First-principles data

According to PBEsol on rescaled r2SCAN geometries, a free-standing 0.62 nm thick (010) film of TiSi2 (No. 70) (shortest axis: a, longest axis: c, atomic layers: 9, termination: Si on both faces (cut 0.72 Å above the next Ti layer), top-face adsorbate: ordered O, coverage: 4.9 atoms/nm²) (remark: this method missed its lab check on elements' work functions) has a work function (mean of the top and bottom faces) of 4.84 eV. At the PBEsol on rescaled r2SCAN geometries level, a free-standing 3.11 nm thick (110) film of CuAl2 (No. 140) (ordered fluorine adsorption at 4.9 atoms/nm² on the upper face of a slab of 29 atomic planes, each side ending in Al initially 1.35 Å from the Al plane beneath) (remark: this method missed its lab check on elements' work functions) shows a work function (mean of the top and bottom faces) of 4.33 eV.